First-principles data

When interstitial-type O defect near the boundary of non-crystalline Al2O3 on non-crystalline InGaZnO4 (0.8 Å into the amorphous InGaZnO4 from interface 1, bonded to 1 O at charge +2, bonded to 1 Al + 1 Ga + 1 Zn at charge -2) is calculated with HSE06 (remark: one site in one model), the net spin moment of the cell at charge +2 is 2 Bohr magnetons, the shortest bond length of the O atom, to O, charge state +2 is 1.191 angstrom, the net atomic charge on the O atom from IAO population analysis, charge state +2 is 0.06 e and the max. Hirshfeld spin per atom (O, q = +2) is 0.96 Bohr magnetons.
When interstitial-type H defect near the boundary of non-crystalline Al2O3 on non-crystalline SiO2 (4.9 Å into the amorphous Al2O3 from interface 2, bonded to 1 O at charge +1, bonded to 2 Al at charge -1) is calculated with HSE06 (remark: one site in one model; the H stays a proton, with its electrons on the stack's own atoms), the net spin moment of the cell at charge 0 is 1 Bohr magnetons, the closest-neighbor bond length of the H atom, to O, charge state 0 is 0.999 angstrom, the net atomic charge on the H atom from IAO population analysis, charge state 0 is 0.41 e and the max. Hirshfeld spin per atom (Al, q = 0) is 0.26 Bohr magnetons.
When O vacancy near the amorphous HfO2/amorphous InGaZnO4 interface (0.7 Å into the amorphous HfO2 from interface 2, at a site bonded to 2 Hf + 1 Zn) is calculated with HSE06 (remark: one site in one model), the net spin moment of the cell at charge +2 is 0.00 Bohr magnetons and the shortest interatomic distance across the vacant site, Zn-Hf, for charge state q = +2 is 3.64 angstrom.
When interstitial H near the interface of amorphous HfO2 on amorphous In3GaZn2O8 (5.6 Å into the amorphous HfO2 from interface 2, bonded to 1 Hf + 1 O at charge +1, bonded to 2 Hf at charge -1) is calculated with HSE06 (remark: one site in one model), the net spin moment of the cell at charge +1 is 0.00 Bohr magnetons, the closest-neighbor bond length of the H atom, to O, charge state +1 is 0.982 angstrom and the net atomic charge on the H atom from IAO population analysis, charge state +1 is 0.37 e.
We ran HSE06 on an adatom of Sb on free-standing monolayer 2H-WS2 (remark: such sites, shapes and spins missed their lab check) and found that its μ_spin, net, at charge +1 is 2 Bohr magnetons, its d(Sb–S) to the nearest neighbour at q = +1 is 2.49 angstrom, its Sb atom height h relative to the outer atomic plane of the sheet at charge +1 is 2.44 angstrom, its Bader charge on Sb (q = +1) is 0.65 e, its μ_spin, net, at charge 0 is 3 Bohr magnetons and its d(Sb–S) to the nearest neighbour at q = 0 is 4.11 angstrom.
When O vacancy near the amorphous HfO2/amorphous InGa3Zn2O8 interface (2.6 Å into the amorphous InGa3Zn2O8 from interface 2, at a site bonded to 1 Ga + 1 In + 1 Zn) is calculated with HSE06 (remark: one site in one model), the net spin moment of the cell at charge 0 is 0.00 Bohr magnetons and the shortest interatomic distance across the vacant site, Zn-In, for charge state q = 0 is 2.76 angstrom.
We ran HSE06 on an O vacancy with added Se near the interface of amorphous SiO2 on amorphous InGaZnO4 (model 2) (0.5 Å into the amorphous InGaZnO4 from interface 1) (remark: one site in one model) and found that its net spin moment of the cell at charge +1 is 1 Bohr magnetons, its closest-neighbor bond length of the Se atom, to Si, charge state +1 is 2.358 angstrom, its net atomic charge on the Se atom from IAO population analysis, charge state +1 is -0.18 e and its max. Hirshfeld spin per atom (Se, q = +1) is 0.72 Bohr magnetons.
When atomic helium (one atom) on free-standing single-layer graphene with one V_C defect (in its physisorption well) is calculated with RPBE-D3(0) on r²SCAN+rVV10 geometries, the net magnetic moment is 1.96 Bohr magnetons.
When one H2O molecule on free-standing pristine monolayer 1H-MoS2 (in its physisorption well) is calculated with r²SCAN+rVV10, the net magnetic moment is 0.00 Bohr magnetons.
When an O vacancy near the interface of Al2O3 on GaN(0001) (1.7 Å into the amorphous Al2O3 from interface 2, the N face, (000-1), of GaN against Al2O3, at a site bonded to 3 Al) is calculated with HSE06 (remark: one site in one model), the net spin moment of the cell at charge +2 is 0.00 Bohr magnetons and the shortest Al···Al separation across the vacancy, charge state +2 is 3.28 angstrom.
We ran HSE06 on a C vacancy near the interface of SiO2 on the polar faces of 4H-SiC (6.4 Å into the 4H-SiC from interface 1, the Si face, (0001), of 4H-SiC against SiO2, at a site bonded to 4 Si) (remark: one site in one model) and found that its net spin moment of the cell at charge 0 is 0.00 Bohr magnetons and its shortest Si···Si separation across the vacancy, charge state 0 is 2.71 angstrom.
When an N vacancy in the near-interface region of Si3N4 on polar-face Al0.25Ga0.75N (5.8 Å into the Al0.25Ga0.75N from interface 2, the N face, (000-1), of Al0.25Ga0.75N against Si3N4, at a site bonded to 2 Al + 2 Ga) is calculated with HSE06 (remark: one site in one model), the net spin moment of the cell at charge 0 is 1 Bohr magnetons, the shortest interatomic distance across the vacant site, Al-Ga, for charge state q = 0 is 2.89 angstrom and the max. Hirshfeld spin per atom (Ga, q = 0) is 0.22 Bohr magnetons.
When interstitial H near the interface of Si0.75Ge0.25 strained to Si(001) (6.8 Å into the Si from interface 1, bonded to 2 Si at charge +1, bonded to 1 Si at charge -1) is calculated with HSE06 (remark: one site in one model), the net spin moment of the cell at charge +1 is 0.00 Bohr magnetons, the closest-neighbor bond length of the H atom, to Si, charge state +1 is 1.585 angstrom and the net atomic charge on the H atom from IAO population analysis, charge state +1 is -0.14 e.
We ran HSE06 on interstitial-type H defect near the boundary of non-crystalline Al2O3 on non-crystalline InGaZn4O7 (1.1 Å into the amorphous Al2O3 from interface 1, bonded to 1 O at charge +1, bonded to 1 Ga + 1 Zn at charge -1) (remark: one site in one model; its depth differs with its charge) and found that its net spin moment of the cell at charge -1 is 0.00 Bohr magnetons, its closest-neighbor bond length of the H atom, to Zn, charge state -1 is 1.607 angstrom and its net atomic charge on the H atom from IAO population analysis, charge state -1 is -0.45 e.
We ran HSE06 on an O vacancy with added N near the interface of amorphous HfO2 on amorphous In2O3 (1.0 Å into the amorphous HfO2 from interface 1) (remark: one site in one model) and found that its net spin moment of the cell at charge +4 is 1 Bohr magnetons, its closest-neighbor bond length of the N atom, to O, charge state +4 is 1.315 angstrom, its net atomic charge on the N atom from IAO population analysis, charge state +4 is 0.14 e and its max. Hirshfeld spin per atom (N, q = +4) is 0.53 Bohr magnetons.
We ran HSE06 on Ag_Te defect in a free-standing 2H-MoTe2 monolayer (remark: such sites, shapes and spins missed their lab check) and found that its μ_spin, net, at charge +1 is 0.0 Bohr magnetons, its d(Ag–Mo) to the nearest neighbour at q = +1 is 2.85 angstrom, its Bader charge on Ag (q = +1) is -0.02 e, its μ_spin, net, at charge 0 is 1 Bohr magnetons, its d(Ag–Mo) to the nearest neighbour at q = 0 is 2.83 angstrom and its Bader charge on Ag (q = 0) is -0.04 e.
When an O dangling bond (backed by two Hf) with Cl in place of the O near the interface of amorphous HfO2 on monolayer WSe2 (1.5 Å into the amorphous HfO2 from interface 1) is calculated with HSE06+D3(BJ) (remark: one site in one model), the net spin moment of the cell at charge 0 is 0.00 Bohr magnetons, the closest-neighbor bond length of the Cl atom, to Hf, charge state 0 is 2.55 angstrom and the net atomic charge on the Cl atom from IAO population analysis, charge state 0 is -0.32 e.
When an O-vacancy complex with 2 N in place of 2 neighboring O, near the interface between amorphous HfO2 and the amorphous InGaZn4O7 beneath it (0.6 Å into the amorphous InGaZn4O7 from interface 1) is calculated with HSE06 (remark: one site in one model), the net spin moment of the cell at charge -1 is 1 Bohr magnetons and the max. Hirshfeld spin per atom (Ga, q = -1) is 0.34 Bohr magnetons.
We ran HSE06 on Ni_Se defect in a free-standing 2H-MoSe2 monolayer (remark: may be a broken-symmetry spin state; such sites, shapes and spins missed their lab check) and found that its μ_spin, net, at charge 0 is 0.0 Bohr magnetons.
We ran HSE06 on a vacancy of Sb in free-standing monolayer antimonene (buckled honeycomb) (remark: such sites, shapes and spins missed their lab check) and found that its μ_spin, net, at charge +1 is 0.0 Bohr magnetons and its μ_spin, net, at charge 0 is 1 Bohr magnetons.
We ran HSE06 on a threefold-coordinated Si atom with three O neighbors and a dangling bond in the vicinity of the nitrided-SiO2/Si(001) interface (5.9 Å into the amorphous SiO2 from interface 1) (remark: one site in one model) and found that its net spin moment of the cell at charge -1 is 0.00 Bohr magnetons, its closest-neighbor bond length of the Si atom, to O, charge state -1 is 1.734 angstrom and its net atomic charge on the Si atom from IAO population analysis, charge state -1 is 0.82 e.
When near-interface H interstitial in Si4O5N2/Si(001) (4.3 Å into the amorphous Si4O5N2 from interface 1, bonded to 1 N at charge +1, bonded to 1 Si at charge -1) is calculated with HSE06 (remark: one site in one model), the net spin moment of the cell at charge +1 is 0.00 Bohr magnetons, the closest-neighbor bond length of the H atom, to N, charge state +1 is 1.029 angstrom and the net atomic charge on the H atom from IAO population analysis, charge state +1 is 0.36 e.
We ran rev-vdW-DF2 on r²SCAN+rVV10 geometries on one Se atom on free-standing monolayer h-BN with a single N vacancy (the relaxed defect's two sides differ, and one is called the upper, where it lands from below) and found that its net magnetic moment is 1 Bohr magnetons.
When Si_3≡Si• + H near the Al2O3/Si(001) interface (0.6 Å into the Si from interface 2, the lower (001) face of Si against Al2O3) is calculated with HSE06 (remark: one site in one model), the net spin moment of the cell at charge 0 is 0.00 Bohr magnetons.